Simulation summary

With r2SCAN, we obtain for InPd4Hf3 [P4/mmm] a bare intraband plasma frequency ħω_p of 4.54 eV, a minimum unscreened plasma energy over polarizations of 4.20 eV, a ħω of the lowest plasmon of 12.22 eV, a −ε1/ε2 at 633 nm of 0.31, a solar absorptance of an opaque sample of 44 % and a daylight transmittance of a 10 nm film of 44 %. With r²SCAN+rVV10, we obtain for Ca2CdUS6 [R3] a mean Bader atomic volume of calcium of 13.9 Å3, a mean Bader atomic volume of cadmium of 16.9 Å3, a mean Bader atomic volume of uranium of 17.3 Å3 and a mean Bader atomic volume of sulfur of 30.3 Å3. With r²SCAN+U, we obtain for UNaRb2Br6 [P2_1/c] a Na NQCC (absolute value) of 0.340 MHz and a highest-frequency Na NQR line of 0.190 MHz. Calculations on AgPO3 [Pnma] with r²SCAN + SOC yield a valence-band spin splitting of 0.00 meV, a linear spin-splitting coefficient for holes of 0.00 eV Å, a conduction band spin-splitting energy of 0.00 meV and a conduction-band spin-splitting coefficient α of 0.00 eV Å. Calculations on CsAc(CO3)2 [C2/c] with HSE06 yield a calculated band-gap energy of 6.4 eV. With r2SCAN, we obtain for Rh5Y [P6/mmm] a hyperbolic bandwidth of 0.00 eV and a mean imaginary part of the interband dielectric function from 800 to 2500 nm of 60. Calculations on Ga2TaHf3 [Fmm2] with r2SCAN yield an optical reflectivity R at 450 nm of 48 %, an optical reflectivity R at 550 nm of 46 %, an optical reflectivity R at 633 nm of 48 % and an optical reflectivity R at 650 nm of 49 %. With r2SCAN, we obtain for GaBiSrO4 [Cmcm] a C44 of 11.4 GPa, a C55 of 27.8 GPa and a C66 of 11.1 GPa. With r2SCAN, we obtain for Zr4PtAg [P4/mmm] a G of 50.5 GPa, a Young's modulus (Y) of 134 GPa, a Poisson's ratio of 0.32, a crystallographic density Dx of 8.93 g cm⁻³, an incompressibility K of 124 GPa and a universal anisotropy of 0.80. With r2SCAN, we obtain for NiPtCuSn [Pmmm] a Ni 3d partial density of states at the Fermi level per eV per Ni atom of 0.41, a Pt 5d partial density of states at the Fermi level per eV per Pt atom of 0.28, a Cu 3d partial density of states at the Fermi level per eV per Cu atom of 0.16, a Sn 5s partial density of states at the Fermi level per eV per Sn atom of 0.040 and a Sn 5p partial density of states at the Fermi level per eV per Sn atom of 0.40. With r2SCAN, we obtain for Sm [Fm-3m] an imaginary dielectric function ε2 (interband only) at 3 eV of 12 and an imaginary dielectric function ε2 (interband only) at 5 eV of 2.2. Calculations on Ti4NdSr3O12 [Pm] with r²SCAN+U yield a cell volume per atom of 12 Å^3/atom.